K4AuCuAsP (Cm) by HSE06 => d<sub>min</sub>(K–first shell) 3.363 angstrom, maximum distance from K to its first-shell neighbors 4.115 angstrom